Task: estimate the GGA-PBEsol result for Sc₂GaS (No. 194).
Answer: density of states N(E) averaged over approximately E_F ± 0.4 eV 0.530 states/eV per atom

Q: What does HSE give for Ni₃Sb (No. 194)?
A: The calculated E_g is 0.00 eV.